Calculated properties

low-cristobalite SiO₂(101) (single-silanol coverage: 4.9 nm⁻²), band of the Si-O stretch of OH bonded to Si (2 modes per cell) at the reacting site before the step Hf-O-H* + InMe3 → Hf-O-InMe2* + CH4 (earlier: HfCl4 binds at O-H and loses Cl as HCl, then H2O replaces the grafted group's Cl with OH, releasing HCl (three times)), 1.6 nm² cell by GGA-PBEsol (remark: such values missed their lab check in r2SCAN+rVV10) → intensity-weighted band centre (harmonic) 942 cm⁻¹
bare Al(111) surface, band of the rock of CH3 bonded to Si (the 3rd highest in wavenumber of 3 such; one mode per cell) at the reacting site after the step SiMe3(NMe2) → SiMe3* + NMe2*, 1.1 nm² cell by rev-vdW-DF2 (remark: such values missed their lab check in r2SCAN+rVV10; the product may have lower forms) → ω_harm 657 cm⁻¹
β-Si₃N₄(0001) covered with NH₂ (6.0 nm⁻²) and NH (6.0 nm⁻²), band of the C-C stretch of CH bonded to two C (mixed with the bend of CH bonded to two C; the 2nd highest in wavenumber of 3 such; one mode per cell) at the reacting site after the step N-H* + SiPh(OMe)3 → N-SiPh(OMe)2* + MeOH, 1.5 nm² cell by r²SCAN+rVV10 (remark: such values missed their lab check in r2SCAN+rVV10; the product may have lower forms) → ω_harm 1323 cm⁻¹
bare Rh(111) surface, band of the bend of RhH bonded to 9 Rh and Si (mixed with the Si-Cl stretch of Cl bonded to Rh and Si; one mode per cell) at the reacting site before the step SiH2Cl* → SiH2* + Cl* (earlier: SiH2Cl2 dissociates at its bond to Cl), 1.0 nm² cell by r²SCAN+rVV10 (remark: such values missed their lab check in r2SCAN+rVV10) → ω_harm 342 cm⁻¹, ω_harm (D in place of H) 246 cm⁻¹
Si₀.₅Ge₀.₅(100), dimers OH-terminated on Si and H-terminated on Ge, alternating sides along the row, band of the Si-O stretch of OH bonded to Si (mixed with the bend of OH bonded to Si; motion of the slab's own bonds; the higher in wavenumber of 2 such; 3 modes per cell), 1.2 nm² cell by GGA-PBEsol (remark: one random arrangement of the alloy) → intensity-weighted band centre (harmonic) 857 cm⁻¹
clean Si(001)-2×1, band of the Si-H stretch of SiH bonded to Ge and two Si (one mode per cell) at the reacting site after the step SiHCl3(g) → SiCl3* + H* (at the two atoms of one dimer (bare Si and bare Ge)), 2.4 nm² cell by r²SCAN+rVV10 (remark: the product may have lower forms) → ω_harm 2170 cm⁻¹, anharmonic vibrational frequency in the Morse approximation 2090 cm⁻¹, ω_harm (D in place of H) 1561 cm⁻¹
bare Ru(0001) surface, band of the symmetric Ru-C stretch of CH2 bonded to C and three Ru (mixed with the skeletal bend at Ru bonded to C and 9 Ru; one mode per cell) at the reacting site before the step Et* → CH2=CH2* + H* (earlier: Et is adsorbed alone), 1.0 nm² cell by rev-vdW-DF2 (remark: such values missed their lab check in r2SCAN+rVV10) → ω_harm 357 cm⁻¹
clean monoclinic HfO₂(1̄11) surface, band of the Mo-O stretch of O bonded to Mo (one mode per cell) at the reacting site after the step MoF6 → MoF5* + F*, 1.3 nm² cell by rev-vdW-DF2 (remark: such values missed their lab check in r2SCAN+rVV10; other bonds also changed, which the equation doesn't show; the product may have lower forms) → ω_harm 1026 cm⁻¹
Ga1 N1, silicon-calcium pair (Si_Ga–Ca_Ga), charge 0, C1 symmetry, local vibrational mode: the 2nd highest of 9, mainly a stretch of N-Si by RPBE at r²SCAN's lattice → harmonic vibrational wavenumber 785 cm⁻¹
zinc-blende GaAs (F-43m), N on As's site next to Si on Ga's site, charge -1, Cs symmetry, local vibrational mode: the 2nd highest of 5 by PBEsol at r²SCAN's lattice → ω_harm (64-site cell, 1 k-point) 542 cm⁻¹
bare Mo(110), gain peak (mostly the symmetric C-H stretch of CH3 bonded to Al) in the infrared difference spectrum (after less before, reacting groups only, field normal to the surface, 20 cm-1 line width) of the step AlMe3 → AlMe2* + Me*, 1.1 nm² cell by r²SCAN+rVV10 (remark: such values missed their lab check in r2SCAN+rVV10; the product may have lower forms) → ω_harm 2999 cm⁻¹
bare Ir(111) surface, band of the bend of CH bonded to two C, Ir and Ru (the 2nd highest in wavenumber of 3 such; one mode per cell) at the reacting site after the step Ru(EtCp)2 → C14H17Ru* + H* (Ru(EtCp)2 dissociates at a C-H bond of an ethyl's CH3), 1.0 nm² cell by rev-vdW-DF2 (remark: such values missed their lab check in r2SCAN+rVV10; the product may have lower forms) → ω_harm 943 cm⁻¹